Computed values

Crystal, Symmetry, Case, Functional, Remark, Result
tetragonal intermetallic Nb2Mo2AgCu3, No. 99, under biaxial strain of +0.8% in the (001) plane, PBEsol, -, "density of states within about 0.2 eV of the Fermi level 0.769 states/eV per atom; energy relative to the unstrained cell 1.656 meV/atom; mean in-plane stress, positive in tension 2.505 GPa"
MnTiF6, P-1, -, HSE06, doubtful, electron effective mass 3.68 m_e